Relaxed structures from a DFT study of an As vacancy near the interface of Al2O3 on Ga-terminated GaAs(001)

They can include metastable forms and reference structures, such as a clean host or a free molecule. Learned potentials proposed many of the starting structures, and made any amorphous part.

A periodic cell (Al112As95Ga112H4O190, charge -2, net moment 1 μB), relaxed in HSE06:
513
Lattice="11.3358 11.3358 0 -11.3358 11.3358 0 -0.0466 0.1965 31.2178" pbc="T T T"
Ga -2.673 8.69 0.148
Ga 8.662 8.692 0.148
O 1.734 4.085 0.224
Ga -8.769 8.823 0.22
Ga 2.568 8.821 0.22
O 1.732 15.417 0.227
Ga 0.131 11.25 0.314
Ga -11.206 11.251 0.313
Ga -3.174 14.083 0.251
Ga 8.163 14.081 0.251
Ga -5.538 16.837 0.317
Ga 5.799 16.833 0.317
Ga -6.078 11.808 0.478
Ga 5.26 11.805 0.479
Ga 2.857 2.905 0.966
Ga 2.857 14.238 0.968
As -1.526 4.291 1.38
As -1.527 15.629 1.38
As 1.252 7.152 1.465
As -4.273 7.262 1.481
As 7.062 7.264 1.483
As 1.251 18.49 1.464
As -1.448 10.048 1.735
As 9.887 10.049 1.734
As -7.244 10.057 1.697
As 4.093 10.055 1.699
As 4.363 4.441 1.949
As -10 12.671 1.911
As 1.336 12.668 1.914
As -4.38 12.801 1.867
As 6.958 12.798 1.867
As 4.364 15.774 1.95
Ga -2.881 5.735 2.921
Ga -2.881 17.074 2.922
Ga -0.126 2.962 2.994
Ga 2.685 5.844 3.035
Ga -5.736 8.604 2.996
Ga 5.602 8.604 3.004
Ga -0.126 14.299 2.992
Ga 2.684 17.18 3.031
Ga -0.045 8.526 3.056
Ga -0.046 19.864 3.055
Ga -2.897 11.377 3.189
Ga 8.44 11.375 3.192
Ga -8.556 11.347 3.299
Ga 2.782 11.345 3.302
Ga -5.646 14.299 3.332
Ga 5.691 14.297 3.332
As 1.319 4.347 4.446
As -1.492 7.116 4.445
As 1.317 15.687 4.444
As -1.495 18.457 4.446
As -1.502 1.558 4.506
As -7.184 7.228 4.455
As 4.153 7.225 4.461
As -4.346 9.954 4.523
As 6.99 9.957 4.531
As -1.504 12.895 4.503
As -4.208 4.427 4.568
As 1.317 9.917 4.584
As -7.142 12.844 4.616
As 4.198 12.842 4.618
As -4.21 15.766 4.569
As 1.315 21.257 4.582
Ga 2.72 2.944 5.947
Ga -0.077 5.739 5.917
Ga -5.757 5.8 5.896
Ga 5.581 5.8 5.906
Ga -2.904 8.528 5.911
Ga 8.435 8.533 5.921
Ga -0.09 11.429 5.914
Ga 11.246 11.429 5.921
Ga 2.723 14.284 5.94
Ga -0.076 17.083 5.914
Ga -2.875 2.942 5.989
Ga 2.778 8.571 5.991
Ga -5.72 11.405 5.985
Ga 5.619 11.409 5.999
Ga -2.872 14.286 5.985
Ga 2.775 19.909 5.984
As 4.177 4.359 7.325
As -1.496 9.984 7.315
As 9.836 9.996 7.324
As 1.322 12.834 7.347
As 4.175 15.702 7.318
As 1.32 1.499 7.36
As -1.464 4.341 7.387
As 1.34 7.145 7.36
As -4.338 7.165 7.358
As 6.994 7.174 7.369
As -7.159 10.005 7.386
As 4.181 10.002 7.391
As -4.302 12.847 7.364
As 7.032 12.854 7.379
As -1.466 15.692 7.387
As 1.336 18.492 7.36
Ga -0.098 2.893 8.816
Ga -2.928 5.732 8.791
Ga 2.772 5.752 8.784
Ga -5.735 8.593 8.796
Ga -0.077 8.586 8.777
Ga 5.605 8.602 8.821
Ga -8.59 11.421 8.799
Ga -2.881 11.407 8.76
Ga 2.748 11.424 8.791
Ga 8.45 11.411 8.787
Ga -0.078 14.248 8.793
Ga -5.754 14.259 8.764
Ga 5.573 14.276 8.775
Ga -2.919 17.094 8.8
Ga 2.773 17.098 8.773
Ga -0.076 19.939 8.781
As 1.353 4.32 10.164
As -1.504 7.161 10.184
As 4.165 7.183 10.209
As -4.294 10.011 10.177
As 1.341 9.99 10.213
As 7.011 10.045 10.202
As -7.156 12.835 10.191
As -1.485 12.808 10.205
As 4.169 12.842 10.175
As 9.819 12.823 10.239
As -4.332 15.65 10.2
As 1.35 15.677 10.159
As 7 15.659 10.215
As 4.164 18.533 10.204
As -1.516 18.55 10.203
As 1.332 21.342 10.235
Ga 2.728 2.9 11.599
Ga -0.074 5.72 11.582
Ga 5.603 5.771 11.61
Ga -2.906 8.585 11.619
Ga -5.708 11.415 11.598
Ga -2.934 14.197 11.628
Ga 2.744 14.257 11.577
Ga -0.058 17.114 11.558
Ga 5.592 17.119 11.612
Ga 2.762 8.591 11.686
Ga 8.404 8.654 11.664
Ga -0.047 11.426 11.653
Ga 11.25 11.43 11.69
Ga 5.639 11.505 11.652
Ga 8.287 14.135 11.702
Ga 2.757 19.928 11.682
As -1.471 4.246 12.934
As -1.449 15.644 12.925
As 4.134 4.34 12.957
As 1.317 7.103 13.045
As -4.351 7.231 13.048
As 6.973 7.218 13.023
As -7.09 10.027 13.043
As -1.458 9.965 13.046
As 4.251 10.014 13.016
As 4.139 15.691 12.955
As 1.353 1.525 13.075
As 9.857 10.015 13.131
As -4.348 12.79 13.099
As 1.382 12.854 13.053
As 1.311 18.477 13.055
As 7.065 12.663 13.22
Ga -2.861 5.711 14.255
Ga 5.525 14.234 14.327
Ga -2.838 17.108 14.263
Ga -8.475 11.477 14.449
Ga 2.916 11.487 14.443
Ga -5.857 14.28 14.408
Ga -0.05 14.316 14.433
Ga -0.192 2.844 14.519
Ga 2.736 5.661 14.472
Ga -0.024 8.574 14.496
Ga -2.897 11.31 14.489
Ga 2.771 17.038 14.453
Ga -0.044 19.927 14.549
Ga -5.786 8.598 14.585
Ga 5.608 8.63 14.579
As 9.714 12.526 15.641
As 7.001 15.717 15.594
As -4.352 15.771 15.582
As -1.497 7.03 15.814
As -9.764 9.967 15.82
As 1.589 9.95 15.774
As -1.457 12.819 15.794
As 1.29 4.257 15.942
As 4.007 7.162 15.867
As -1.484 18.364 15.858
As 4.022 18.52 15.898
As -7.234 12.98 15.993
As 4.106 13.018 15.978
As 1.363 15.643 15.958
As -4.247 9.948 16.075
Ga 6.897 9.798 16.34
Ga 8.282 14.105 16.852
Ga -3.112 14.22 16.887
Ga -5.686 5.791 17.035
Ga 0.237 11.52 16.971
Ga -11.19 11.553 16.979
Ga 5.611 5.797 17.071
Ga -5.519 11.737 17.211
Ga 5.823 11.774 17.218
Ga 0.162 5.961 17.32
Ga -3.116 8.014 17.333
Ga 0.174 17.306 17.322
Ga -3.098 19.399 17.42
Ga 2.341 2.716 17.604
Ga 2.677 8.53 17.633
Ga 2.404 14.046 17.584
Ga 2.664 19.918 17.672
O 0.918 7.662 17.9
O -4.335 13.108 17.897
O 6.944 13.182 17.919
O 0.943 18.995 17.925
O 6.676 7.065 18.003
O -4.654 7.152 17.952
H -6.336 16.032 18.055
H 5.022 16.108 18.074
O -10.06 12.566 18.197
O 1.292 12.569 18.187
O -2.567 3.623 18.421
O -0.166 10.41 18.434
O -0.148 21.717 18.449
O -2.607 15.001 18.461
O 4.343 8.409 18.629
O -7.004 8.386 18.657
O -6.515 11.212 18.692
O 4.751 11.254 18.703
Al -0.204 8.7 18.8
Al -0.191 20.012 18.837
O -0.077 5.085 18.935
O -1.89 8.015 18.852
O -0.057 16.395 18.925
O -1.824 19.241 18.922
O 2.802 3.88 19.004
O 2.832 15.202 19.009
O -8.989 9.984 19.215
O 2.311 9.969 19.22
Al -5.502 7.619 19.532
Al 5.831 7.608 19.543
Al -10.204 11.278 19.533
Al 1.135 11.289 19.541
Al -3.77 13.777 19.497
Al 7.564 13.807 19.483
Al -1.301 3.873 19.677
Al -1.291 15.21 19.684
Al -7.3 9.747 19.786
Al 4.016 9.768 19.757
Al -6.949 15.391 20.046
Al 1.385 4.743 20.117
Al -6.1 12.12 20.097
Al 5.245 12.115 20.101
O -4.926 15.115 20.085
O 6.403 15.135 20.087
Al 4.4 15.368 20.069
Al 1.398 16.076 20.117
O 4.927 6.052 20.222
O 4.957 17.408 20.244
O 1.893 6.589 20.285
O -4.393 12.085 20.327
O 6.951 12.069 20.321
O -2.196 13.651 20.339
O 1.906 17.919 20.294
O -2.224 2.345 20.369
O 0.337 3.166 20.359
O -3.974 6.93 20.402
O 0.347 14.5 20.369
O -3.988 18.252 20.448
O -5.255 9.304 20.461
O 6.089 9.297 20.458
Al -2.43 7.697 20.566
O -0.016 8.587 20.584
Al -2.435 19.005 20.6
O 0.043 19.951 20.62
O -6.969 13.562 20.667
O 4.385 13.556 20.697
O -2.289 4.937 20.848
Al -4.108 5.223 20.809
O -0.42 11.283 20.785
O 10.904 11.299 20.78
Al -4.093 16.535 20.81
O -2.275 16.258 20.865
Al 3.477 6.693 21.033
O -9.465 12.209 20.999
O 1.877 12.216 21.004
Al 3.491 18.03 21.039
O 3.84 8.441 21.146
O -2.583 9.375 21.106
O 8.764 9.361 21.108
O -7.502 8.449 21.174
Al -3.99 10.501 21.207
Al 7.354 10.49 21.196
O -7.03 11.018 21.182
O 4.31 11.003 21.193
O 3.097 4.648 21.269
O 3.117 15.984 21.275
Al 0.588 7.069 21.402
Al -1.584 12.459 21.361
Al 9.735 12.467 21.358
Al 0.605 18.41 21.416
Al -0.916 9.797 21.582
Al -0.909 21.142 21.584
Al 0.901 2.188 21.659
O 0.313 5.297 21.652
Al 0.914 13.531 21.673
O 0.328 16.631 21.658
Al -7.928 12.515 21.797
Al 3.419 12.501 21.802
O -1.439 7.146 22.053
O -1.42 18.476 22.063
Al -6.298 9.274 22.235
Al 5.035 9.28 22.21
O -2.753 11.577 22.238
O 8.585 11.566 22.239
Al -1.34 5.272 22.378
Al -1.322 16.603 22.389
O -4.568 5.217 22.533
O -4.573 16.537 22.53
O -0.559 1.839 22.629
O -0.553 13.171 22.633
O 2.16 2.741 22.811
O 6.492 10.321 22.848
O 2.164 14.085 22.825
O 3.557 6.553 22.906
O -4.848 10.327 22.852
O 3.563 17.888 22.916
Al 2.986 4.471 23.018
O 1.065 7.687 23.009
O -5.29 7.877 23.045
O 6.039 7.875 23.039
Al 2.993 15.811 23.026
O 1.073 19.015 23.029
O -2.306 3.862 23.313
Al -5.936 6.19 23.325
Al 5.397 6.188 23.317
O -0.579 9.684 23.323
O -4.649 13.447 23.27
O 6.685 13.452 23.267
O -2.301 15.193 23.32
O -0.577 21.021 23.328
O -7.344 12.197 23.449
O 3.994 12.196 23.455
Al -4.092 15.132 23.508
Al 7.239 15.138 23.504
O -7.596 9.411 23.604
O 3.732 9.41 23.586
O -6.705 15.709 23.618
O 4.639 15.71 23.625
Al -0.671 7.625 23.811
Al 2.665 7.922 23.771
Al -3.667 11.685 23.757
Al 7.667 11.68 23.752
Al -0.666 18.959 23.819
Al 2.671 19.257 23.784
Al -1.492 2.46 23.994
O -0.699 5.832 24.019
Al -1.486 13.792 24
O -0.691 17.163 24.029
Al -4.195 8.871 24.089
Al 7.131 8.877 24.079
O -9.839 12.021 24.272
O 1.499 12.021 24.273
Al -5.994 12.958 24.27
Al 5.343 12.963 24.27
Al -8.249 10.9 24.442
Al 3.089 10.896 24.44
O 2.03 4.438 24.545
Al 0.388 10.666 24.465
Al 0.387 22.002 24.468
Al 1.537 2.57 24.594
O -3.086 10.195 24.582
O 8.244 10.194 24.586
Al 1.543 13.908 24.601
O 2.036 15.779 24.555
O -2.558 7.816 24.686
O -2.552 19.149 24.685
O -2.568 12.733 24.843
O 8.765 12.734 24.838
O -0.176 3.085 24.956
O -9.562 9.697 25.011
O 1.773 9.692 25.004
O -0.171 14.418 24.962
O -6.024 6.285 25.081
O 5.311 6.282 25.073
O -4.91 11.837 25.21
O 6.424 11.838 25.208
O -4.513 15.546 25.156
O 6.826 15.549 25.156
Al -0.46 4.805 25.383
Al -6.323 15.793 25.397
Al 5.017 15.794 25.406
Al -0.457 16.138 25.393
O 2.333 7.185 25.454
Al -1.843 9.38 25.494
O -6.65 13.985 25.513
O 4.686 13.984 25.518
O 2.339 18.524 25.468
Al -1.845 20.715 25.493
O -0.306 8.173 25.56
O -5.215 8.958 25.628
O 6.114 8.957 25.622
O -0.304 19.509 25.567
O -0.717 10.774 25.821
O -0.72 22.112 25.821
O -7.342 11.398 25.925
O 3.992 11.392 25.927
Al 2.249 5.462 25.994
Al 2.251 16.801 26.004
Al 1.344 8.464 26.21
Al 1.345 19.804 26.216
O -1.936 5.13 26.324
Al -5.472 7.335 26.34
Al 5.862 7.332 26.332
O -1.936 16.462 26.328
O 2.028 2.298 26.361
Al -5.686 10.528 26.363
Al 5.651 10.526 26.362
Al -3.541 12.487 26.412
Al 7.794 12.486 26.407
O 2.031 13.632 26.366
Al -2.366 7.101 26.49
Al -2.367 18.437 26.489
O 3.757 4.872 26.631
Al -7.633 13.065 26.588
Al 3.705 13.06 26.59
O 3.759 16.209 26.638
Al -3.723 4.571 26.709
O 0.632 5.232 26.721
Al -3.725 15.907 26.709
O 0.633 16.567 26.729
O -3.985 6.507 26.818
O -3.987 17.841 26.813
O -3.415 14.115 27.038
O 7.921 14.114 27.035
O -2.444 8.911 27.093
O -2.446 20.247 27.093
Al -0.8 11.079 27.548
Al 10.535 11.08 27.548
O -6.715 7.241 27.583
O 4.619 7.239 27.577
O -4.656 11.495 27.608
O 6.68 11.494 27.605
O 2.087 9.017 27.738
O 2.087 20.356 27.744
Al 0.86 2.296 27.755
O -6.507 9.844 27.838
O 4.831 9.841 27.839
O -2.262 12.015 27.794
O 9.074 12.017 27.794
Al 0.861 13.631 27.759
O -5.287 15.868 27.785
O 6.049 15.868 27.783
O -0.662 3.16 27.98
O -1.381 6.914 27.981
O -10.643 11.89 28.014
O 0.694 11.89 28.015
O -0.661 14.495 27.984
O -1.385 18.25 27.983
Al -0.929 5.173 28.075
Al -0.931 16.509 28.08
Al 4.508 5.542 28.245
O -6.988 13.016 28.204
O 4.349 13.013 28.206
Al 4.508 16.879 28.25
Al -2.321 2.653 28.417
Al -7.591 8.545 28.38
Al 3.744 8.543 28.376
Al -2.322 13.991 28.42
O -0.324 9.698 28.509
O -0.325 21.035 28.509
O -2.713 4.514 28.725
O -2.713 15.85 28.731
Al -1.671 8.542 28.754
Al -6.5 11.322 28.756
Al 4.836 11.319 28.756
Al -1.673 19.879 28.753
Al -9.912 10.355 28.907
Al 1.425 10.352 28.906
O 1.86 2.835 29.099
O 3.036 5.375 29.099
O 1.861 14.17 29.103
O 3.036 16.711 29.105
Al -3.641 11.455 29.206
Al 7.695 11.455 29.204
Al -4.387 4.861 29.272
O -8.312 11.293 29.271
O 3.024 11.291 29.27
Al -4.389 16.198 29.274
Al 3.134 13.049 29.518
Al -8.203 13.052 29.516
O 0.099 5.341 29.564
O 0.099 16.677 29.568
O -5.653 6.028 29.723
O 5.681 6.03 29.722
O -2.914 9.842 29.706
O 8.422 9.843 29.705
Al 1.714 4.573 29.77
Al 1.714 15.908 29.774
O -3.043 13.184 29.869
O 8.293 13.184 29.868
O 3.501 8.481 30.05
O -7.83 8.483 30.054
O -5.327 11.455 30.073
O 6.009 11.453 30.073
H -0.567 0.962 30.399
H -0.567 12.297 30.4
O -1.555 7.719 30.454
O -1.556 19.056 30.455
O 1.179 10.15 30.691
O 1.179 21.487 30.691
O -4.428 15.564 30.907
O 6.91 15.562 30.905
O -7.407 13.303 31.041
O 3.929 13.3 31.043
Ga -0.477 6.251 31.124
Ga -0.479 17.589 31.125
